DFT results

Calculations on Rh3Ta (L12) at Ta richness 0.45 with PBE yield a mean surface energy of 2.49 J/m², a spread of the work function of 245 meV and a mean surface stress of 1.51 N/m.
With VASP (PBEsol), we obtain for TiRe (B2) with Re richness of 0.26 a mean surface energy of 1.91 J/m², a share of the leading facets of 89.0 % and a mean surface stress of 0.574 N/m.
With VASP (PBEsol), we obtain for YMg (B2) with Mg richness of 0 a mean surface energy of 1.01 J/m², a share of {100} facets of 37.4 % and a share of the leading facets of 37.4 %.
Calculations on Cu3Au-type Pd3Ti at Ti richness 0.5 with PBE yield a mean surface energy of 1.45 J/m² and a mean surface stress of 1.07 N/m.
Calculations on Cu3Au-type Ir3Ta at Ta richness 0.46 with our DFT code (PBE, five facets) yield a mean surface energy of 2.86 J/m², a share of {100} facets of 15.5 %, a share of the leading facets of 57.6 % and a spread of the work function of 380 meV.
With VASP (PBEsol), we obtain for IrAl (B2) with Al richness of 0.32 a mean surface energy of 2.17 J/m², a share of the leading facets of 87.2 % and a spread of the work function of 131 meV.
With our DFT code (PBE, five facets), we obtain for Cu3Au-type Ir3V at V richness 0.7 a mean surface energy of 2.70 J/m², a share of {100} facets of 13.4 %, a share of the leading facets of 57.4 % and a spread of the work function of 323 meV.
Calculations on Cu3Au-type Ir3Nb at Nb richness 0.46 with PBE yield a mean surface energy of 2.75 J/m² and a spread of the work function of 435 meV.
Calculations on TiC (B1) with C richness of 1 with our DFT code (PBE, five facets) yield a mean surface energy of 1.64 J/m² and a mean surface stress of 3.69 N/m.
Calculations on HfOs (B2) with Os richness of 0.1 with our DFT code (PBE, five facets) yield a mean surface energy of 1.86 J/m², a share of {100} facets of 26.9 % and a mean work function of 3.51 eV.